DFT results

* orthorhombic AuLaO₃ (No. 57): r2SCAN shifted to the HSE06 gap refractive index at 589 nm (along a) 2.14, refractive index at 589 nm (along b) 2.28, refractive index at 589 nm (along c) 2.50
* β-PbCsIBr₂: r2SCAN shifted to the HSE06 gap+SOC refractive index at 589 nm (across c) 2.30, refractive index at 589 nm (along c) 2.95
* triclinic K₃InI₆O₁₈ (No. 2): r2SCAN shifted to the HSE06 gap refractive index at 589 nm (at 21° from b) 1.85, refractive index at 589 nm (at 39° from a) 2.00, refractive index at 589 nm (at 9° from c) 2.02
* monoclinic CeBaBr₆ (No. 9): r2SCAN+rVV10 shifted to the HSE06 gap refractive index at 589 nm (at 34° from c) 2.06, refractive index at 589 nm (at 23° from a) 2.09, refractive index at 589 nm (along b) 2.12
* triclinic C₆H₁₁O₅N (No. 1): r2SCAN+rVV10 shifted to the HSE06 gap refractive index at 589 nm (at 27° from c) 1.56, refractive index at 589 nm (at 12° from a) 1.61, refractive index at 589 nm (at 34° from b) 1.64
* tetragonal Mo₂MnCaO₈ (No. 119): r2SCAN+U shifted to the HSE06 gap refractive index at 589 nm (across c) 2.02, refractive index at 589 nm (along c) 2.11
* monoclinic C₂H₆O₂N₄ (No. 14): r2SCAN+rVV10 shifted to the HSE06 gap refractive index at 589 nm (at 37° from a) 1.53, refractive index at 589 nm (along b) 1.74, refractive index at 589 nm (at 38° from c) 1.85
* RhSeCl (P3m1): r2SCAN+rVV10 shifted to the HSE06 gap refractive index at 589 nm (across c) 3.56, refractive index at 589 nm (along c) 2.95
* triclinic C₁₅H₁₁BrO (No. 2): r2SCAN+rVV10 shifted to the HSE06 gap refractive index at 589 nm (nearly perpendicular to the ac plane) 1.63, refractive index at 589 nm (at 21° from a) 1.95, refractive index at 589 nm (at 22° from c) 2.42
* trigonal AcIF₂ (No. 164): r2SCAN shifted to the HSE06 gap+SOC refractive index at 589 nm (across c) 1.92, refractive index at 589 nm (along c) 1.94
* trigonal Nb₂PuCs₃O₈ (No. 164): r2SCAN shifted to the HSE06 gap refractive index at 589 nm (across c) 1.80, refractive index at 589 nm (along c) 1.82
* monoclinic Sn₂UTl₃Se₆ (No. 12): r2SCAN+rVV10 shifted to the HSE06 gap refractive index at 589 nm (at 31° from c) 3.64, refractive index at 589 nm (at 21° from b) 3.87, refractive index at 589 nm (at 25° from a) 3.92
* monoclinic Ca₆Se₅ (No. 12): r2SCAN+rVV10 shifted to the HSE06 gap refractive index at 589 nm (at 36° from a) 2.05, refractive index at 589 nm (at 16° from c) 2.49, refractive index at 589 nm (along b) 2.56
* orthorhombic Cs₂CN₂ (No. 71): r2SCAN+rVV10 shifted to the HSE06 gap refractive index at 589 nm (along a) 1.63, refractive index at 589 nm (along b) 1.96, refractive index at 589 nm (along c) 1.63
* rhombohedral PrTl₂KI₆ (No. 146): r2SCAN+rVV10 shifted to the HSE06 gap refractive index at 589 nm (across c) 2.16, refractive index at 589 nm (along c) 2.11
* C11H14N2OS (P-1): r2SCAN+rVV10 shifted to the HSE06 gap refractive index at 589 nm (at 27° from c) 1.74, refractive index at 589 nm (at 34° from b) 1.83, refractive index at 589 nm (at 55° from a) 1.89
* trigonal TbBaIO₆ (No. 149): r2SCAN shifted to the HSE06 gap refractive index at 589 nm (across c) 1.82, refractive index at 589 nm (along c) 1.76
* monoclinic MnTlICl₂ (No. 11): r2SCAN+U+rVV10 shifted to the HSE06 gap refractive index at 589 nm (along b) 2.07, refractive index at 589 nm (at 6° from a) 2.10, refractive index at 589 nm (nearly perpendicular to the ab plane) 2.13
* KRhBeH6 (P312): r2SCAN shifted to the HSE06 gap refractive index at 589 nm (across c) 2.12, refractive index at 589 nm (along c) 1.85
* CsMgSbCl6 (P312): r2SCAN shifted to the HSE06 gap+SOC refractive index at 589 nm (across c) 1.87, refractive index at 589 nm (along c) 1.84
* tetragonal PaCaO₂N (No. 140): r2SCAN shifted to the HSE06 gap refractive index at 589 nm (across c) 2.12, refractive index at 589 nm (along c) 2.44
* tetragonal ZnBaPF (No. 129): r2SCAN shifted to the HSE06 gap refractive index at 589 nm (across c) 2.91, refractive index at 589 nm (along c) 2.54
* AgVF6 (P42/mcm): r2SCAN shifted to the HSE06 gap refractive index at 589 nm (across c) 2.23, refractive index at 589 nm (along c) 2.18
* langasite-type NbAl₃Sr₃Si₂O₁₄: r2SCAN shifted to the HSE06 gap refractive index at 589 nm (across c) 1.76, refractive index at 589 nm (along c) 1.79
* mixed-valence perovskite AuCsCl₃: r2SCAN+rVV10 shifted to the HSE06 gap refractive index at 589 nm (across c) 1.72, refractive index at 589 nm (along c) 2.04
* rhombohedral PuRaCl₆ (No. 148): r2SCAN+rVV10 shifted to the HSE06 gap refractive index at 589 nm (across c) 1.80, refractive index at 589 nm (along c) 1.83
* orthorhombic Al₂InN₃ (No. 36): r2SCAN shifted to the HSE06 gap refractive index at 589 nm (along a) 2.23, refractive index at 589 nm (along b) 2.23, refractive index at 589 nm (along c) 2.26
* chalcopyrite ZnGeP₂: r2SCAN shifted to the HSE06 gap refractive index at 589 nm (across c) 3.59, refractive index at 589 nm (along c) 3.64 [observed: refractive index 3.13 (single crystal, at 3000 nm, in the basal plane), refractive index 3.1549 (single crystal, at 4700 nm, along c)]
* La2Se3 (P-3m1): r2SCAN+rVV10 shifted to the HSE06 gap refractive index at 589 nm (across c) 2.93, refractive index at 589 nm (along c) 2.90
* CaNiP2O7 (P-1): r2SCAN+U shifted to the HSE06 gap refractive index at 589 nm (at 5° from a) 1.69, refractive index at 589 nm (along c) 1.70, refractive index at 589 nm (nearly perpendicular to the ac plane) 1.71
* orthorhombic SnPbCd₂Cs₄ (No. 38): r2SCAN shifted to the HSE06 gap refractive index at 589 nm (along a) 3.99, refractive index at 589 nm (along b) 2.70, refractive index at 589 nm (along c) 4.74
* CuPO4 (C2/c): r2SCAN shifted to the HSE06 gap refractive index at 589 nm (along b) 2.38, refractive index at 589 nm (at 45° from a) 2.42, refractive index at 589 nm (at 37° from c) 2.64